DFT results

When MgNiAl2 (Cmcm, #63) is calculated with r2SCAN meta-GGA, the density is 3.66 g/cm³, the cohesive energy is 3.76 eV/atom and the states at Fermi level is 0.329 per eV per atom. When FeAl3 (P42/mnm, #136) is calculated with r2SCAN meta-GGA, the density is 3.73 g/cm³, the energy above competing phases is 10 meV/atom and the cohesive energy is 4.07 eV/atom. In the lab, FeAl3 (monoclinic, C2/m) shows a density of 3.95 g/cm³. We ran r2SCAN+rVV10 on UO2Cl2 (Pnma, #62) and found that its density is 5.46 g/cm³, its energy above competing phases is -82 meV/atom and its cohesive energy is 5.51 eV/atom. Experimentally, UO2Cl2 (Pnma) has a density of 5.43 g/cm³. When ThPt2Sn2 (P21/m) is calculated with r2SCAN meta-GGA, the density is 12.78 g/cm³, the energy above competing phases is 76 meV/atom, the cohesive energy is 5.64 eV/atom and the states at Fermi level is 0.42 per eV per atom. When Rh2S3 (R-3c, #167) is calculated with r2SCAN meta-GGA, the density is 6.14 g/cm³, the energy above competing phases is -23 meV/atom and the cohesive energy is 4.58 eV/atom. As measured, Rh2S3 (Pbcn) has a density of 6.4 g/cm³ (298 K) and a cohesive energy of 4.61 eV per atom. We ran r2SCAN meta-GGA on HfNi3Rh3B3 (P63mc, #186) and found that its density is 10.40 g/cm³, its cohesive energy is 6.01 eV/atom and its states at Fermi level is 0.535 per eV per atom. We ran r2SCAN meta-GGA on RbKNa4As2 (R-3m) and found that its density is 2.99 g/cm³, its energy above competing phases is 32 meV/atom and its cohesive energy is 1.94 eV/atom. We ran DFT (PBE) on LiGd2VO6 (P21/c, #14) and found that its density is 6.84 g/cm³, its energy above competing phases is 101 meV/atom and its cohesive energy is 6.21 eV/atom. We ran r2SCAN meta-GGA on NaTaH4 (P4/mmm, #123) and found that its density is 6.53 g/cm³, its cohesive energy is 3.26 eV/atom and its states at Fermi level is 0.05 per eV per atom. When ThGeO4 (I41/amd) is calculated with r2SCAN meta-GGA, the density is 7.09 g/cm³ and the cohesive energy is 6.55 eV/atom. Measurements on ThGeO4 (I41/amd) find a density of 7.16 g/cm³ (zircon (β), X-ray density). We ran r2SCAN+U on LiCoFeO3 (C2/m) and found that its density is 5.11 g/cm³ and its energy above competing phases is 11 meV/atom. When TiPtGa (P63/mmc, #194) (NSP calculation) is calculated with r2SCAN meta-GGA, the density is 11.40 g/cm³, the cohesive energy is 5.29 eV/atom and the states at Fermi level is 0.54 per eV per atom. We ran r2SCAN meta-GGA on Zr5Pb3Se (P63/mcm, #193) and found that its density is 9.55 g/cm³, its energy above competing phases is -37 meV/atom, its cohesive energy is 5.06 eV/atom and its states at Fermi level is 0.35 per eV per atom. We ran r2SCAN meta-GGA on ZnBe2N2 (Imm2, #44) and found that its density is 3.19 g/cm³, its energy above competing phases is 116 meV/atom and its cohesive energy is 4.44 eV/atom. We ran DFT (PBE) on CuNb2BS2 (P3m1, #156) and found that its density is 5.92 g/cm³, its energy above competing phases is 105 meV/atom, its cohesive energy is 5.73 eV/atom and its states at Fermi level is 0.22 per eV per atom. We ran r2SCAN+U on LiSr2NiO6 (R-3m) and found that its density is 4.90 g/cm³, its energy above competing phases is 217 meV/atom and its states at Fermi level is 0.40 per eV per atom.